Computed values

Calculations on a Zr atom (bonded to 7 O at 2.06 to 2.25 Å; 6.3 Å into the monoclinic ZrO2 from the interface) in a stack of (001)-oriented monoclinic ZrO2 on amorphous SiO2 with HSE06 ΔSCF (remark: atoms' shifts narrowly missed their lab check; one small model of the interface) yield a Zr 3d core-electron binding energy (CEBE) minus its mean inside the monoclinic ZrO2 of -0.07 eV.
With HSE06 ΔSCF on r2SCAN geometries, we obtain for a La_{Hf} center in ordered Hf0.5Zr0.5O2 (Pc, No. 7) (polar orthorhombic phase, Hf and Zr in alternate (001) planes, charge -1, atom: Zr with 7 O at 2.02 to 2.35 Å, 3.7 Å from the defect) (remark: such values missed their lab check, which had only other elements) a Zr 3d BE shift vs. pristine crystal of -0.33 eV.